Simulation summary

Compound; Space group; Case; Method; Remark; Result
iron zinc lead oxide FeZnPb2O6; R3, no. 146; +1.5% strain applied along the [0001] axis; HSE06 hybrid DFT; -; computed energy band gap 0.0 eV
Cu2CdSnS2Se2; Amm2, no. 38; -; rMS-RPBEl; doubtful: it includes the strain energy of another functional's geometry; energy relative to the Fmm2 ordering -0.344 meV/atom
Hf-Fe-Ni compound HfFeNi6; P4/mmm, no. 123; +2% strain applied along the [001] axis; DFT (PBEsol); -; total magnetic moment per atom 0.6 μB per atom
calcium rhodium selenide CaRhSe3; Cmcm, no. 63; -1% isotropic strain within the (001) plane; r2SCAN meta-GGA; -; "unit cell dimension a 3.738 Å; lattice constant b 11.55 Å; unit-cell parameter c 9.599 Å; volumetric mass density 6.088 g/cm^3; average nearest-neighbor distance ⟨dNN⟩ 2.601 Å; minimum first-shell distance around Rh 2.504 Å"
Co-Ni-Ir-Al compound Co2Ni2IrAl5; P2/m, no. 10; -; r2SCAN meta-GGA; -; "volumetric mass density 7.748 g/cm^3; average nearest-neighbor distance ⟨dNN⟩ 2.472 Å; unit cell dimension a 6.416 Å; lattice constant b 2.917 Å; unit-cell parameter c 6.440 Å; β (conventional cell) 90.39 °"
chromium ditelluride (CrTe2); -; sheet; r2SCAN meta-GGA; -; computed energy band gap 0.0 eV
strontium zirconium oxide Sr3Zr2O7; I4/mmm, no. 139; -; DFT (PBEsol); -; formation energy -3.3 eV per atom
Pt-Cu compound Pt8Cu; I4/mmm, no. 139; -; r2SCAN meta-GGA; -; "C33 335.5 GPa; C44 97.58 GPa; Voigt-Reuss-Hill Poisson ratio ν_VRH 0.362; polycrystalline P-wave velocity 4.272 km s⁻¹; speed of sound (shear waves, polycrystal) 1.986 km s⁻¹; elastic Debye temperature θD 270.6 K"